When a Si dangling bond (backed by three O) with added F near the interface of SiO2 on Si0.75Ge0.25(110) strained to Si (4.3 Å from interface 2 on the amorphous SiO2 side) is calculated with HISS (remark: one site in one model; shallow levels aren't counted; a lower structure may be missing), the thermodynamically stable charge state for all Fermi levels in the Si0.75Ge0.25 gap is 0.00 e.
We ran HISS on an O vacancy with added H and OH near the interface of HfO2/SiO2 on Si0.75Ge0.25(001) strained to Si (within the amorphous SiO2 network, 0.1 Å beyond interface 1, where the upper (001) surface of Si0.75Ge0.25 joins it) (remark: one site in one model; shallow levels aren't counted; a lower structure may be missing) and found that its thermodynamically stable charge state for all Fermi levels in the Si0.75Ge0.25 gap is 0.00 e.